Calculated properties

amorphous HfO₂ with 6.7 OH/nm², reaction Hf(NMe2)4 → HfC8H24N4(H)* (in which the surface's O-H bond parts, with what it took from the surface in brackets; Hf(NMe2)4 = tetrakis(dimethylamido)hafnium) at a full inhibitor layer of (diethylamino)trimethylsilane (bound by SiMe3(NEt2) + H* → SiC3H9* + C4H11N; 2.5 per nm²), surface cell area 1.19 nm² | r²SCAN+rVV10 (remark: not checked against measurements; a product has no bond to the surface, and might desorb; one patch of a glass that a learned potential made) | reaction energy from the separated reactants to the adsorbed products -0.78 eV
the Σ43 (335)[1-10] symmetric tilt grain boundary in fcc Cu | RPBE (remark: not checked against measurements; the work of separation may be too high; may not be converged; may depend on the cell's size) | separation energy 1.99 J/m2